[DFT-r2SCAN] gamma-Ge3N4: ⟨V_Bader⟩(Ge) = 7.6 Å³, ⟨V_Bader⟩(N) = 11.7 Å³
[DFT-r2SCAN] CaO2 (space group #33): ⟨V_Bader⟩(Ca) = 11.4 Å³, ⟨V_Bader⟩(O) = 12.9 Å³
[DFT-r2SCAN] Ag5(SeO4)F2 (space group Amm2): ⟨V_Bader⟩(Ag) = 19.9 Å³, ⟨V_Bader⟩(Se) = 9.0 Å³, ⟨V_Bader⟩(O) = 13.4 Å³, ⟨V_Bader⟩(F) = 12.9 Å³
[r2SCAN+rVV10] Au2Cs2GeS4 (space group #70): ⟨V_Bader⟩(Cs) = 36.4 Å³, ⟨V_Bader⟩(Au) = 28.1 Å³, ⟨V_Bader⟩(Ge) = 12.7 Å³, ⟨V_Bader⟩(S) = 29.0 Å³
[DFT-r2SCAN] EuOsRhSi2 (space group #119): ⟨V_Bader⟩(Eu) = 17.7 Å³, ⟨V_Bader⟩(Os) = 22.4 Å³, ⟨V_Bader⟩(Rh) = 18.8 Å³, ⟨V_Bader⟩(Si) = 13.7 Å³
[DFT-r2SCAN] Ni2RhSe2 (space group #2): ⟨V_Bader⟩(Ni) = 11.6 Å³, ⟨V_Bader⟩(Rh) = 15.2 Å³, ⟨V_Bader⟩(Se) = 18.2 Å³
[DFT-r2SCAN] In2Ir3Ti2 (space group #166): ⟨V_Bader⟩(Ti) = 9.3 Å³, ⟨V_Bader⟩(Ir) = 21.8 Å³, ⟨V_Bader⟩(In) = 18.5 Å³
[r2SCAN+rVV10] Ba8BiI4Sb3 (space group #166): ⟨V_Bader⟩(Ba) = 31.6 Å³, ⟨V_Bader⟩(Bi) = 61.8 Å³, ⟨V_Bader⟩(Sb) = 60.1 Å³, ⟨V_Bader⟩(I) = 58.0 Å³
[DFT-r2SCAN] C3Cr2V4Zn3 (space group #15): ⟨V_Bader⟩(V) = 9.6 Å³, ⟨V_Bader⟩(Cr) = 10.7 Å³, ⟨V_Bader⟩(Zn) = 16.8 Å³, ⟨V_Bader⟩(C) = 10.3 Å³
[DFT-r2SCAN] CoGa4Th (space group #63): ⟨V_Bader⟩(Th) = 22.4 Å³, ⟨V_Bader⟩(Co) = 14.3 Å³, ⟨V_Bader⟩(Ga) = 17.3 Å³
[DFT-r2SCAN] zuktamrurite (FeP2): ⟨V_Bader⟩(Fe) = 9.5 Å³, ⟨V_Bader⟩(P) = 14.1 Å³
[DFT-r2SCAN] H3RbSi (space group #11): ⟨V_Bader⟩(Rb) = 28.8 Å³, ⟨V_Bader⟩(Si) = 20.9 Å³, ⟨V_Bader⟩(H) = 13.7 Å³
[r2SCAN+U] Cl3KMn (space group #62): ⟨V_Bader⟩(K) = 20.7 Å³, ⟨V_Bader⟩(Mn) = 11.6 Å³, ⟨V_Bader⟩(Cl) = 30.3 Å³
[r2SCAN+U+rVV10] Fr3MnO4 (space group #44): ⟨V_Bader⟩(Fr) = 38.0 Å³, ⟨V_Bader⟩(Mn) = 7.9 Å³, ⟨V_Bader⟩(O) = 17.7 Å³
[r2SCAN+U+rVV10] Cs2I5Mn (space group #123): ⟨V_Bader⟩(Cs) = 39.9 Å³, ⟨V_Bader⟩(Mn) = 12.7 Å³, ⟨V_Bader⟩(I) = 48.8 Å³
[r2SCAN+rVV10] AuBiSb (space group #5): ⟨V_Bader⟩(Au) = 26.4 Å³, ⟨V_Bader⟩(Bi) = 30.1 Å³, ⟨V_Bader⟩(Sb) = 28.4 Å³